Computed values

Calculations on an O atom (bonded to 2 In and 1 Zn; 2.89 Å from the defect) at an O vacancy (charge 0; the missing O was bonded to 3 In; nearest metals In at 1.5 Å, In at 1.9 Å, In at 2.6 Å, In at 3.0 Å and In at 3.5 Å) in amorphous multicomponent oxide with In, Ga and Zn cations in a mole ratio of 10:1:1 with r2SCAN (remark: not checked against measurements; a learned potential made the glass; with the core hole its sign may differ) yield an O 1s binding energy shift without final-state effects, relative to the O average in the defect-free film of -0.19 eV and a defect-induced initial-state shift in the O 1s binding energy of the same atom of 0.23 eV.
Calculations on a Ga atom (bonded to 4 O; 3.90 Å from the defect) at an O vacancy (charge 0; the missing O was bonded to 2 In and 1 Ga; nearest metals In at 1.7 Å, In at 1.8 Å, Ga at 2.4 Å, Ga at 3.5 Å and In at 3.7 Å) in amorphous InGaZnO4 (cooled at 270 K/ps) with r2SCAN (remark: not checked against measurements; a learned potential made the glass; includes a lasting rearrangement of the glass; with the core hole its sign may differ) yield a Ga 1s binding energy shift without final-state effects, relative to the Ga average in the defect-free film of 0.36 eV and a defect-induced initial-state shift in the Ga 1s binding energy of the same atom of 0.44 eV.
With DLPNO-CCSD(T)/CBS//B3LYP-D4 plus ωB97M-V/SMD solvation, we obtain for the reaction HF + Si(OSiH₃)₃(NHSiH₃) → SiF(OSiH₃)₃ + SiH₃(NH₂) in aqueous solution (undissociated species, c = 1 mol/L, pure H2O as implicit solvent only) (remark: checked against only a few measurements; the continuum hydrates HF too weakly) a free-energy change ΔG from reactants to products at 25 °C of -68.1 kJ/mol.
Calculations on the surface reaction HI* + Cl* → HCl* + I* on the Ru(0001) surface with r²SCAN+rVV10//rev-vdW-DF2 (remark: not checked against measurements) yield a ΔE of reaction with adsorbates at infinite separation of -0.46 eV.
With r²SCAN+rVV10, we obtain for a freestanding (110)-oriented monoclinic ZrO₂ (P21/c) thin film with a thickness of 8 cation layers (surface peroxide formed by adding 1 O to each face of the 39 Å² cell) (remark: not checked against measurements; the k-mesh can miss a band edge) a bulk-referenced electron affinity (average of the two surfaces) of 2.43 eV.
With RPBE ΔSCF on r²SCAN+rVV10 geometries, we obtain for a Cl atom (in Cl3Hf; bonded to Hf; one of 3 alike) of the adsorbed product of the step HfCl4 → HfCl3* + Cl* on pristine Al(111) (adsorbed at a surface density of 0.91 × 10¹⁴ per cm²) (remark: not checked against measurements; the product may have lower forms) a ΔBE(Cl 2p3/2) vs. Cl bonded to Hf in HfCl₄(g) (adsorbate-free surface work function Φ added) of -3.25 eV.
Calculations on a C vacancy (charge -2; 3.8 Å into the 4H-SiC from the interface; nearest its centre are Si at 1.2 Å, Si at 1.8 Å and Si at 1.9 Å) in a stack of 4H-SiC(11-20)/SiO₂ interface structure with PBEsol on HSE06 geometries (remark: atoms' shifts narrowly missed their lab check; one small model of the interface) yield a defect-induced initial-state ΔEB(Si 2p) for one atom at a distance of 3.5 Å from the defect center of -0.78 eV.
With r2SCAN, we obtain for a Zn atom (bonded to 5 O; 2.83 Å from the defect) at interstitial H (charge -1; as H on metal; nearest metals In at 1.7 Å, Zn at 2.8 Å, In at 3.1 Å, Ga at 3.2 Å and Ga at 3.2 Å) in amorphous In-Ga-Zn oxide (In:Ga:Zn = 3:2:1) (remark: such values missed their lab check; a learned potential made the glass; usually not the lowest form at this charge) a nuclear quadrupole coupling constant C_Q of ⁶⁷Zn of 18.6 MHz and a ηQ of 0.60.
Calculations on the gas-phase reaction MoO2Br2 + SiF(OSiH3)3 → MoO(OSi(OSiH3)3)Br2F (second reactant: a molecular model of a fluoride; surface modeled: silica) with ωB97X-D3(BJ) (remark: the new group bends back onto the metal, which a surface may not allow) yield an entropy of reaction at 298 K and 1 bar of -205.6 J/(mol K) and a zero-point vibrational energy contribution to the heat of reaction of 5.5 kJ/mol.
With HSE06, we obtain for interstitial As in trigonal YOF (remark: the guest may have taken a host atom's site) a shortest As–O separation, defect charge +5 of 1.68 angstrom, a shortest As–O separation, defect charge +3 of 1.79 angstrom and a shortest As–Y separation, defect charge -3 of 2.53 angstrom.
With HSE06, we obtain for the complex formed by a vacant C site and P on the Si site in 3C-SiC [F-43m, #216] (global-minimum configuration found for each charge state) (remark: not checked against measurements) a hydrostatic strain-induced shift in formation energy for charge state q = 0 at ΔV/V = -1.5% of -56 meV, a hydrostatic strain-induced shift in formation energy for charge state q = 0 at ΔV/V = +1.5% of 43 meV, a formation energy shift for q = 0 under -2% in-plane biaxial strain on (001), energetically preferred orientation of -346 meV, a formation energy shift for q = 0 under +2% in-plane biaxial strain on (001), energetically preferred orientation of -58 meV, a strain-induced shift in formation energy for the lowest-energy defect orientation, uniaxial stress along [110], -1% strain, q = 0 of -204 meV and a strain-induced shift in formation energy for the lowest-energy defect orientation, uniaxial stress along [110], +1% strain, q = 0 of -71 meV.
Calculations on SiH(NMe2)3 adsorbed on amorphous SiO2 with 4.1 OH per nm² (coverage 0.69 × 10¹⁴ cm⁻², molecular state) with r²SCAN+rVV10 (remark: this method missed its lab check; one small patch, and a learned potential made the glass; the surface is metastable, as it has a lower form) yield an adsorption energy E_ads (negative = exothermic) of -1.26 eV.
With PBEsol ΔSCF on r²SCAN+rVV10 geometries, we obtain for an N atom (bonded to 3 C, and to Ir of the surface) of intact adsorbed NMe3 on Ir(111) surface with a 1/4 ML (2×2) oxygen overlayer in fcc hollow sites (adsorbed at a surface density of 0.98 × 10¹⁴ per cm²) (remark: its lab check passed, but had no case like this) a N 1s binding energy (referenced to the Fermi level, calibrated to one measured line) of 399.94 eV.
Calculations on gaseous C2F5CH2OH (name: 2,2,3,3,3-pentafluoro-1-propanol) with ωB97M-V//ωB97X-D3(BJ) yield an O 2p contribution to the orbital occupied by the extra electron in the fragmented anion of 60 %, a C 2p contribution to the orbital occupied by the extra electron in the fragmented anion of 24 %, a F 2p contribution to the orbital occupied by the extra electron in the fragmented anion of 9 % and an RMS radius of the excess-electron orbital in the fragmented anion of 1.7 angstrom.
Calculations on Hf-substituted SnO₂ (P42/mnm, 2.08% of the Sn sublattice, dopant concentration 5.7×10²⁰ cm⁻³) (periodic charge-neutral doping, pristine r2SCAN lattice constants, SOC not included) with LAK on r²SCAN geometries (remark: not checked against measurements) yield an average energy above the valence band maximum of the Hf d level in the conduction band of 5.18 eV, a conduction-band Hf d-level bottom (VBM set to zero) of 5.05 eV, an energy above the valence band edge of the top of the Hf d level in the conduction band of 5.38 eV, an occupied fraction of the conduction-band hafnium d level of 0.0 % and a Hf site-projected character of the CB-resonant Hf d state of 35 %.
Calculations on the gas-phase dissociative ionization e⁻ + HfCl3(StBu) → HfCl2(StBu) + Cl⁺ + 2 e⁻ with r²SCAN-D4//ωB97X-D3(BJ) (remark: not checked against measurements) yield an Eth (thermochemical, 0 K) of 18.33 eV.
Calculations on a free-standing 0.62 nm diameter [110] nanowire of CuAl₂ [I4/mcm, #140] (modeled as a periodic Al₁₂Cu₆ cell of 18 atoms) with PBEsol on rescaled r²SCAN geometries (remark: not checked against measurements; run without spin, though it may be magnetic) yield an excess energy with respect to bulk at 0 K of 0.968 eV/atom and an excess energy per unit nominal surface area at 0 K of 1.67 J m⁻².
Calculations on wurtzite ZnO doped with 8.33% Mn on the cation sites (zero stress, single Zn₄₄Mn₄O₄₈ SQS, monodomain state) with HSE06 (remark: not checked against measurements) yield an e33 of 1.17 C m⁻², an e31 of -0.57 C m⁻², an e15 of -0.43 C m⁻² and an e31,eff of a substrate-clamped thin film of -1.15 C m⁻².
Calculations on an antiparallel bilayer of SnSe2 sliding from AbC AcB to AbC BaC stacking (under a vertical pressure of 1 GPa, sites lettered from the bottom, anions in capitals) with LDA (remark: not checked against measurements) yield an in-plane lattice parameter a constrained to the monolayer value of 3.771 angstrom, a change in electrostatic potential difference across the slab (vacuum above minus vacuum below) of -93.1 mV, a magnitude of ΔP_2D/2 on switching (out-of-plane dipole per unit area) of 0.412 pC/m, a sliding activation barrier Ea of 44.64 meV per unit cell, an energy barrier per unit area for interlayer sliding of 3.624 meV/Å² and a theoretical shear strength for interlayer slip of 835 MPa.
Calculations on a free-standing 1.83 nm thick (111) film of W [Im-3m, #229] (thickness 20 ML, temperature 300 K, current direction [10-1]) with r2SCAN (remark: not checked against measurements) yield a G_ball/W of 9.04 G₀/nm, a ballistic conductance normalised to cross-sectional area of 0.382 ×10¹⁵ S/m², a ballistic conductance per unit area normalised by its bulk value of 0.483 and an electrical conductivity normalized to the bulk value for the same constant relaxation time of 0.233.
With TASK, we obtain for interstitial H near the interface of amorphous Al2O3 on amorphous InGaZnO4 (0.4 Å into the amorphous InGaZnO4 from interface 2, bonded to 1 O at charge +1, bonded to 1 In at charge -1) (remark: one site in one model; shallow levels aren't counted) a charge state stable throughout the band gap of amorphous InGaZnO₄ of 1 e.
With r2SCAN, we obtain for Cl at the Σ11 (113)[1-10] symmetric tilt grain boundary in fcc Cu (one solute atom per 0.85 nm²) (remark: not checked against measurements) a ΔE_seg,FS from substitutional bulk Cu, solute in as-cleaved position, negative if bound of -3.84 eV.
Calculations on an ordered monolayer of the phosphonic acid C11H25O3P (R-PO(OH)2 → RPO3H* + H*, R = undecyl, H* on a surface anion) on HfO₂(-111) (monoclinic, clean surface) (packing density 2.29 molecules/nm², 1 per supercell) with rev-vdW-DF2 (remark: protons moved, so the layer isn't quite the equation's product) yield a number of gauche dihedrals in the tail chains of 0 per cell, an average number of bonds to the surface of 3 per molecule and an average length of the bonds between the molecule's oxygen and surface hafnium of 2.16 angstrom.
With ωB97X-D3(BJ), we obtain for the gas-phase reaction WF6 + Si(OCH3)(OSiH3)3 → W(CH3O)F5 + SiF(OSiH3)3 (second reactant: a molecular model of a methoxy group; surface modeled: silica) a bond length r(W–F) (reactant 1, reacting bond) of 1.84 angstrom, a W–F Mayer bond order in the first reactant (reacting bond) of 1.09, a first reactant's Hirshfeld charge on tungsten of 0.99 e, a length of the silicon–oxygen bond that reacts in the second reactant of 1.62 angstrom, a Mayer bond order of the reacting Si-O bond in the second reactant of 1.24 and a reaction-site Si charge in the second reactant from Hirshfeld population analysis of 0.6 e.